DFT results

With r2SCAN, we obtain for vacancy-assisted vanadium migration in RuAl (Pm-3m) (on Al's site, paired with a vacancy of Al) (remark: in the lowest pair an atom of Ru has filled the Al vacancy and left its own site empty) a Bader charge of V in the lowest-energy configuration of 1.22 e, a m_V, lowest-energy state of 0.01 μ_B, a defect-induced volume change upon relaxation, lowest-energy state of -0.7 Å³, a minimum V-Ru distance in the ground state of 2.52 Å and a minimum V-Al distance in the ground state of 2.93 Å.
With r²SCAN on r²SCAN+rVV10 geometries, we obtain for a V atom (in Cl3V; bonded to 3 Cl, and to 2 O of the surface) of the adsorbed product of the step O-H* + VCl4 → O-VCl3* + HCl on α-cristobalite SiO2(101) with 4.9 single silanols per nm² (coverage 0.61 per nm²) (remark: the product may have lower forms) a Q<sub>Bader</sub> of V (ground state) of 1.95 e and a site-resolved V spin moment in the electronic ground state of 0.98 μ_B.
With r2SCAN, we obtain for V interstitial in a-Ta<sub>50</sub>C<sub>25</sub>N<sub>25</sub> (relaxed from the largest voids, mean over sites) (remark: a learned potential made the glass) a Bader partial charge of vanadium at rest, not at the saddle point of 1.05 e, an atoms-in-molecules (AIM) volume of V at its stable site of 9.8 Å³, a V magnetic moment at the energy minimum of 0.3 μ_B and a relaxed NN distance around V of 2.03 Å.
With r2SCAN, we obtain for VSi<sub>2</sub> (P6<sub>2</sub>22) (C40 structure) a net Bader charge of V on the site with 10 Si nearest neighbors of 0.84 e and a Bader charge of Si on the site with 5 Si and 5 V neighbors of -0.42 e.
With r2SCAN, we obtain for a pair made of vanadium at the Si position and Mg at the Si position in 4H-SiC (4H polytype, charge -1, on the Si site with 4 C at 1.88 to 1.89 Å and the Si site with 4 C at 1.89 to 1.90 Å, atom: V with 4 C at 1.82 to 1.96 Å, part of the defect) a QTAIM atomic charge of V in the ground state of 1.59 e.
With r2SCAN, we obtain for vanadium at the Ti position in Ti<sub>2</sub>AlC (P6<sub>3</sub>/mmc) a Bader charge on V of 1.12 e, a V site moment, m(V) of 0 μ_B, an Ω<sub>rel</sub> of -4.4 Å³ and a closest V-C contact of 2.03 Å.
Calculations on V interstitial in a-Ti<sub>42</sub>Si<sub>8</sub>N<sub>50</sub> (relaxed from the largest voids, mean over sites) with r2SCAN (remark: a learned potential made the glass) yield a Bader partial charge of vanadium at rest, not at the saddle point of 1.14 e, an atoms-in-molecules (AIM) volume of V at its stable site of 11.0 Å³, a V magnetic moment at the energy minimum of 0.6 μ_B and a relaxed NN distance around V of 1.97 Å.